Relaxed structures from a DFT study of the gas-phase protolysis WOF4 + CH3C(O)OH → WO(CH3C(O)O)F3 + HF

They can include metastable forms and fragments. Learned potentials proposed many of the starting structures.

A free molecule (2 C, 3 F, 3 H, 3 O and 1 W atoms, singlet), relaxed in ωB97X-D3(BJ):
12
pbc="F F F"
W 1.077 -0.682 -1.317
C -1.384 0.9 1.479
H -1.301 1.991 1.358
H -2.401 0.608 1.177
H -1.195 0.615 2.521
C -0.401 0.239 0.574
O 0.516 -0.514 0.944
O -0.488 0.455 -0.72
F 2.155 0.747 -0.824
F 2.514 -1.815 -1.069
F -0.065 -2.137 -1.164
O 0.973 -0.408 -2.961

The reactants' complex (2 C, 4 F, 4 H, 3 O and 1 W atoms, singlet), relaxed in ωB97X-D3(BJ):
14
pbc="F F F"
W 1.456 -0.839 -1.403
F 1.817 -2.326 -0.368
F -0.106 -1.636 -2.02
F 0.696 0.817 -1.99
F 2.563 0.194 -0.323
O 2.472 -1.114 -2.7
C -1.54 0.446 1.95
H -2.61 0.379 1.701
H -1.386 1.381 2.507
H -1.239 -0.418 2.553
C -0.75 0.486 0.679
O 0.037 -0.406 0.362
O -0.978 1.546 -0.066
H -0.432 1.49 -0.884

The reactants' complex (2 C, 4 F, 4 H, 3 O and 1 W atoms, singlet), relaxed in ωB97X-D3(BJ):
14
pbc="F F F"
W 1.477 -0.542 -1.521
F 2.188 -1.938 -0.543
F 0.037 -1.611 -2.015
F 0.38 0.947 -2.018
F 2.469 0.676 -0.526
O 2.408 -0.631 -2.904
C -1.436 0.145 2.071
H -0.895 -0.606 2.657
H -2.473 -0.185 1.902
H -1.475 1.105 2.606
C -0.772 0.336 0.743
O 0.162 -0.371 0.365
O -1.278 1.311 0.02
H -0.793 1.365 -0.837
